{"compound": "LiMoOsAl", "space_group": "F-43m", "method": "r²SCAN+SOC", "volume per atom [Å³ per atom]": 13.8}
{"compound": "Zn2HfGe", "space_group": "P4/mmm", "method": "PBEsol", "second-order elastic constant C13 [GPa]": 79.20, "second-order elastic constant C33 [GPa]": 158.5, "second-order elastic constant C44 [GPa]": 63.50, "polarization-averaged intraband plasma energy [eV]": 6.669, "in-plane Drude plasma frequency [eV]": 6.836, "ωp ∥ c [eV]": 6.322}